Calculated properties

* bare (111)-oriented aluminum surface, ordered monolayer of the thiol C2H6S (R-SH → RS* + ½ H2, R = ethyl), areal density 3.63 nm⁻², 1-molecule supercell: optB88-vdW on rev-vdW-DF2 geometries (remark: this kind of calculation missed its lab check; such changes were mostly too negative; noisy by about 0.05 eV; a thicker slab binds a little more weakly) ΔΦ -0.82 eV
* bare tetragonal SrTiO3(001), TiO2-ended, ordered monolayer of the alcohol C8H18O (R-OH → RO* + H*, R = octyl, H* on a surface anion), areal density 3.3 nm⁻², 1-molecule supercell: r2SCAN+rVV10 on rev-vdW-DF2 geometries (remark: this kind of calculation missed its lab check; such changes were mostly too negative) vacuum level shift ΔE$_{vac}$ on coating, excluding band bending -0.57 eV
* unfunctionalized AlN(10$\bar{1}$0), ordered monolayer of the carboxylic acid C13H26O2 (R-COOH → RCOO* + H*, R = dodecyl, H* on a surface anion), areal density 4.32 nm⁻², 2-molecule supercell: optB88-vdW on rev-vdW-DF2 geometries (remark: this kind of calculation missed its lab check; such changes were mostly too negative) vacuum level shift ΔE$_{vac}$ on coating, excluding band bending -0.51 eV
* bare (111)-oriented silver surface, ordered monolayer of the amine C8H19N (R-NH2 → RNH2*, R = octyl), areal density 4.63 nm⁻², 1-molecule supercell: optB88-vdW on rev-vdW-DF2 geometries (remark: this kind of calculation missed its lab check; such changes were mostly too negative; noisy by about 0.05 eV) ΔΦ -2.47 eV
* bare (111)-oriented rhodium surface, ordered monolayer of the carboxylic acid C9H18O2 (R-COOH → RCOO* + ½ H2, R = octyl), areal density 5.36 nm⁻², 1-molecule supercell: BEEF-vdW on rev-vdW-DF2 geometries (remark: this kind of calculation missed its lab check; such changes were mostly too negative) ΔΦ -1.56 eV
* bare (111)-oriented gold surface, ordered monolayer of the alkyne C14H26 (R-C≡CH → RCC* + ½ H2, R = dodecyl), areal density 4.58 nm⁻², 1-molecule supercell: rev-vdW-DF2 (remark: this kind of calculation missed its lab check; such changes were mostly too negative; without the herringbone reconstruction) ΔΦ -2.21 eV
* bare (111)-oriented platinum surface, ordered monolayer of the thiol C11H24OS (R-SH → RS* + ½ H2, R = 11-hydroxyundecyl), areal density 5 nm⁻², 1-molecule supercell: rev-vdW-DF2 (remark: this kind of calculation missed its lab check; such changes were mostly too negative) ΔΦ -2.08 eV
* clean wurtzite ZnO(10$\bar{1}$0), ordered monolayer of the sulfonic acid C18H38O3S (R-SO3H → RSO3* + H*, R = octadecyl, H* on a surface anion), areal density 2.39 nm⁻², 2-molecule supercell: r2SCAN+rVV10 on rev-vdW-DF2 geometries (remark: this kind of calculation missed its lab check; such changes were mostly too negative) vacuum level shift ΔE$_{vac}$ on coating, excluding band bending -0.19 eV
* clean rutile TiO$_{2}$(110) slab, ordered monolayer of the phosphonic acid C18H39O3P (R-PO(OH)2 → RPO3H* + H*, R = octadecyl, H* on a surface anion), areal density 3.49 nm⁻², 2-molecule supercell: BEEF-vdW on rev-vdW-DF2 geometries (remark: this kind of calculation missed its lab check; sensitive to the slab's thickness; such changes were mostly too negative; protons moved, so the layer isn't quite the equation's product) vacuum level shift ΔE$_{vac}$ on coating, excluding band bending -1.35 eV
* unfunctionalized GaN(10$\bar{1}$0), ordered monolayer of the sulfonic acid C18H38O3S (R-SO3H → RSO3* + H*, R = octadecyl, H* on a surface anion), areal density 2.43 nm⁻², 2-molecule supercell: BEEF-vdW on rev-vdW-DF2 geometries (remark: this kind of calculation missed its lab check; such changes were mostly too negative) vacuum level shift ΔE$_{vac}$ on coating, excluding band bending -0.35 eV
* unfunctionalized RuAl(110), ordered monolayer of the thiol C6H5F9S (R-SH → RS* + ½ H2, R = 1H,1H,2H,2H-perfluorohexyl), areal density 2.66 nm⁻², 1-molecule supercell: rev-vdW-DF2 (remark: this kind of calculation missed its lab check; r2SCAN+rVV10's magnetism here may be an artefact; such changes were mostly too negative) ΔΦ 0.09 eV
* clean rutile SnO$_{2}$(110) slab, ordered monolayer of the alcohol C8H18O (R-OH → RO* + H*, R = octyl, H* on a surface anion), areal density 4.66 nm⁻², 2-molecule supercell: r2SCAN+rVV10 on rev-vdW-DF2 geometries (remark: this kind of calculation missed its lab check; sensitive to the slab's thickness; such changes were mostly too negative; protons moved, so the layer isn't quite the equation's product) vacuum level shift ΔE$_{vac}$ on coating, excluding band bending -2.06 eV